Simulation summary

harmonic transition-state theory on RPBE//rev-vdW-DF2 run on C6* (chain) → CCCCC* + C* on Ru(0001), chain-C6: a chain of bare carbon atoms finished: log10 of the forward rate coefficient in s⁻¹ at 200 °C = 1.5, log10 of the forward rate coefficient in s⁻¹ at 300 °C = 3.4, log10 of the forward rate coefficient in s⁻¹ at 400 °C = 4.7, log10 of the reverse rate constant in s⁻¹ at 300 °C, per site at unit coverages = -0.8
harmonic transition-state theory on RPBE//rev-vdW-DF2 run on reaction MoH(Cp)* → Mo(Cp)* + H* on Mo(321) finished: log10 of the forward rate coefficient in s⁻¹ at 200 °C = 12.2, log10 of the forward rate coefficient in s⁻¹ at 300 °C = 12.4, log10 of the forward rate coefficient in s⁻¹ at 400 °C = 12.6, log10 of the reverse rate constant in s⁻¹ at 300 °C, per site at unit coverages = 11.2
harmonic transition-state theory on r²SCAN+rVV10//rev-vdW-DF2 run on dissociation of adsorbed RuCl(CO) into adsorbed RuCl and CO on the Al-terminated RuAl(100) surface (remark: the same calculation in rev-vdW-DF2 missed its lab check on barriers) finished: log10 of the forward rate coefficient in s⁻¹ at 200 °C = -5.1, log10 of the forward rate coefficient in s⁻¹ at 300 °C = -2.0, log10 of the forward rate coefficient in s⁻¹ at 400 °C = 0.2, log10 of the reverse rate constant in s⁻¹ at 300 °C, per site at unit coverages = 9.9
harmonic transition-state theory on RPBE//rev-vdW-DF2 run on decomposition of surface-bound B2 to 2 surface-bound boron atoms on the Rh(111) facet finished: log10 of the forward rate coefficient in s⁻¹ at 200 °C = 6.5, log10 of the forward rate coefficient in s⁻¹ at 300 °C = 7.6, log10 of the forward rate coefficient in s⁻¹ at 400 °C = 8.4, log10 of the reverse rate constant in s⁻¹ at 300 °C, per site at unit coverages = 7.8
harmonic transition-state theory on optB88-vdW//rev-vdW-DF2 run on decomposition of adsorbed SiH3Cl to adsorbed SiH2Cl and adsorbed H on silicon-terminated HfSi(210) (indexed with b < c < a) (remark: the same calculation in rev-vdW-DF2 missed its lab check on barriers; it probably has a faster way to split) finished: log10 of the forward rate coefficient in s⁻¹ at 200 °C = 11.5, log10 of the forward rate coefficient in s⁻¹ at 300 °C = 11.9, log10 of the forward rate coefficient in s⁻¹ at 400 °C = 12.1, log10 of the reverse rate constant in s⁻¹ at 300 °C, per site at unit coverages = 11.2, log10 of the reactive sticking coefficient at 300 °C = 0.0
harmonic transition-state theory on rev-vdW-DF2 run on conversion of adsorbed Mo(NH3)(OH) to adsorbed Mo(H2O)(NH2) on Mo/N-terminated β-Mo2N(001) (remark: this method missed its lab check on barriers; only an estimate, as no saddle converged; further bonds break past the saddle) finished: log10 of the forward rate coefficient in s⁻¹ at 200 °C = 2.4, log10 of the forward rate coefficient in s⁻¹ at 300 °C = 4.4, log10 of the forward rate coefficient in s⁻¹ at 400 °C = 5.7, log10 k_b(300 °C) in s⁻¹, backward reaction = 7.1
harmonic transition-state theory on RPBE//rev-vdW-DF2 run on MoH2_ads → MoH_ads + H_ads on silicon-terminated Mo5Si3(110) finished: log10 of the forward rate coefficient in s⁻¹ at 200 °C = 13.0, log10 of the forward rate coefficient in s⁻¹ at 300 °C = 13.1, log10 of the forward rate coefficient in s⁻¹ at 400 °C = 13.1, log10 of the reverse rate constant in s⁻¹ at 300 °C, per site at unit coverages = 12.5
harmonic transition-state theory on optB88-vdW//rev-vdW-DF2 run on the reaction SiHN(CH3)2* → N(CH3)2* + SiH* on Si-terminated hexagonal MoSi2(10-11) (remark: the same calculation in rev-vdW-DF2 missed its lab check on barriers) finished: log10 of the forward rate coefficient in s⁻¹ at 200 °C = 8.1, log10 of the forward rate coefficient in s⁻¹ at 300 °C = 9.0, log10 of the forward rate coefficient in s⁻¹ at 400 °C = 9.7, log10 of the reverse rate constant in s⁻¹ at 300 °C, per site at unit coverages = 8.0
harmonic transition-state theory on rev-vdW-DF2 run on the reaction CH3NHCH* → CH3NHC* + H* on Al/Co-terminated CoAl(110) (remark: this method missed its lab check on barriers; the saddle is mainly another motion than the bond's breaking) finished: log10 of the forward rate coefficient in s⁻¹ at 200 °C = 10.2, log10 of the forward rate coefficient in s⁻¹ at 300 °C = 10.8, log10 of the forward rate coefficient in s⁻¹ at 400 °C = 11.2, log10 of the reverse rate constant in s⁻¹ at 300 °C, per site at unit coverages = -0.4
harmonic transition-state theory on optB88-vdW//rev-vdW-DF2 run on SiH2(ads) → SiH(ads) + H(ads) on NiSi(010) (Ni/Si termination, b < a < c) (remark: the same calculation in rev-vdW-DF2 missed its lab check on barriers; the saddle has no imaginary mode on a rigid slab) finished: log10 of the forward rate coefficient in s⁻¹ at 200 °C = 11.3, log10 of the forward rate coefficient in s⁻¹ at 300 °C = 11.5, log10 of the forward rate coefficient in s⁻¹ at 400 °C = 11.7, log10 of the reverse rate constant in s⁻¹ at 300 °C, per site at unit coverages = 9.9
harmonic transition-state theory on optB88-vdW//rev-vdW-DF2 run on the reaction Cu(acac)2* → Cu(CH3C(O)CHC(CH2)O)(acac)* + H* on Cu(111), acac: acetylacetonate (remark: the same calculation in rev-vdW-DF2 missed its lab check on barriers) finished: log10 of the forward rate coefficient in s⁻¹ at 200 °C = 1.0, log10 of the forward rate coefficient in s⁻¹ at 300 °C = 2.9, log10 of the forward rate coefficient in s⁻¹ at 400 °C = 4.3, log10 of the reverse rate constant in s⁻¹ at 300 °C, per site at unit coverages = 5.2, log10 of the reactive sticking coefficient at 300 °C = -0.1
harmonic transition-state theory on r²SCAN+rVV10//rev-vdW-DF2 run on elementary step Al(CH3)F2* → AlF2* + CH3* on IrAl(110) with mixed Al/Ir termination (remark: the same calculation in rev-vdW-DF2 missed its lab check on barriers; an earlier saddle may be higher; only an estimate, as no saddle converged) finished: log10 of the forward rate coefficient in s⁻¹ at 200 °C = 11.4, log10 of the forward rate coefficient in s⁻¹ at 300 °C = 11.6, log10 of the forward rate coefficient in s⁻¹ at 400 °C = 11.7, log10 of the reverse rate constant in s⁻¹ at 300 °C, per site at unit coverages = 9.8, log10 of the reactive sticking coefficient at 300 °C = 0.0
harmonic transition-state theory on RPBE//rev-vdW-DF2 run on H atom transfer from adsorbed CHOH to the Si-terminated (112) surface of tetragonal WSi2, leaving COH* (remark: the surface itself rearranges) finished: log10 of the forward rate coefficient in s⁻¹ at 200 °C = 2.1, log10 of the forward rate coefficient in s⁻¹ at 300 °C = 4.1, log10 of the forward rate coefficient in s⁻¹ at 400 °C = 5.5
harmonic transition-state theory on rev-vdW-DF2 run on AlBrCl2* → AlCl2* + Br* on the Al-terminated Al3Ti(110) surface (remark: this method missed its lab check on barriers) finished: log10 of the forward rate coefficient in s⁻¹ at 200 °C = 11.0, log10 of the forward rate coefficient in s⁻¹ at 300 °C = 11.3, log10 of the forward rate coefficient in s⁻¹ at 400 °C = 11.5, log10 of the reverse rate constant in s⁻¹ at 300 °C, per site at unit coverages = 11.8, log10 of the reactive sticking coefficient at 300 °C = 0.0
harmonic transition-state theory on r²SCAN+rVV10//rev-vdW-DF2 run on dissociation of adsorbed CH3C(CH)CH2 into adsorbed CH2C(CH)CH2 and H on the Al/Rh-terminated RhAl(110) surface (remark: the same calculation in rev-vdW-DF2 missed its lab check on barriers) finished: log10 of the forward rate coefficient in s⁻¹ at 200 °C = 4.2, log10 of the forward rate coefficient in s⁻¹ at 300 °C = 5.7, log10 of the forward rate coefficient in s⁻¹ at 400 °C = 6.7, log10 of the reverse rate constant in s⁻¹ at 300 °C, per site at unit coverages = 8.3
harmonic transition-state theory on r²SCAN+rVV10//rev-vdW-DF2 run on dissociation of adsorbed SiH2CH3 into adsorbed SiHCH3 and H on the Co/Si-terminated CoSi(100) surface (remark: the same calculation in rev-vdW-DF2 missed its lab check on barriers; the slab's lower magnetic state isn't used) finished: log10 of the forward rate coefficient in s⁻¹ at 200 °C = 12.7, log10 of the forward rate coefficient in s⁻¹ at 300 °C = 12.8, log10 of the forward rate coefficient in s⁻¹ at 400 °C = 12.8, log10 of the reverse rate constant in s⁻¹ at 300 °C, per site at unit coverages = 11.6